First-principles data

V7Cu (space group I4/mmm) was studied in PBEsol, where its elastic stiffness coefficient c33 equals 272.2 GPa, its elastic stiffness coefficient c44 equals 41.57 GPa, its ν_VRH equals 0.374, its speed of sound (longitudinal, polycrystalline) equals 6.238 km s⁻¹, its transverse acoustic velocity v_T in polycrystalline form equals 2.794 km s⁻¹ and its Debye temperature Θ_D from the average sound velocity equals 401.5 K. Within r2SCAN, Sr2CaB6O12 (space group R-3) is found to have an energy at which optical absorption first reaches 10 per micrometre of 7.444 eV, a R(589 nm) of 6.212 %, a real refractive index (589 nm) of 1.664, a k (589 nm) of 0.000, a real refractive index (193 nm) of 1.944 and a k (193 nm) of 0.033. NbRu4Al3 (space group Cmmm) was studied in r2SCAN, where its formation enthalpy equals -0.7 eV atom⁻¹. Li2CrBr4 (space group C2/m) (+1.6% biaxial strain in the (010) plane, other dimensions held) was studied in r2SCAN (remark: doubtful), where its hole eff. mass (directional harmonic avg.) equals 3.639 m0. CdHg4SeTe4 (space group Imm2) was studied in r²SCAN+rVV10, where its mean atomic volume equals 33 Å3/atom. Within HSEsol, Ti3Mo4 (space group I4/mmm) (+1.6% biaxial strain in the (001) plane, other dimensions held) is found to have an average DOS within approximately ±0.2 eV of the Fermi level of 0.730 states/eV per atom, a strain energy of 11.42 meV per atom and an average in-plane normal stress (+ tensile, − compressive) of 7.222 GPa. YNi2TaO6 (space group R3) was studied in r2SCAN, where its G_VRH equals 69.35 GPa, its E_Hill equals 182.9 GPa, its elastic stiffness coefficient c11 equals 272.4 GPa, its elastic stiffness coefficient c12 equals 140.5 GPa and its elastic stiffness coefficient c13 equals 118.2 GPa. HfTi2SiO8 (space group Pmmn) was studied in r2SCAN (remark: doubtful), where its CBM effective mass equals 1.48 m0. Mn5Pt4Au (space group P4/mmm) (spins alternating (100) planes) was studied in PBEsol, where its magnetization M equals 0.0 μB/atom. An isolated sheet of Sn2HfS6 (cell parameters taken from Sn2PtS6) was studied in r2SCAN, where its lowest zone-center optical phonon frequency (negative if imaginary) equals 33.26 cm⁻¹. C14H10N4O4 (space group P-1) (pressurized to 1 GPa) was studied in LDA, where its calculated band gap equals 2.4 eV. RuCrSb2 (space group Pmc21) (up-up-down-down spin configuration) was studied in r2SCAN, where its magnetization M equals 0.0 μB/atom.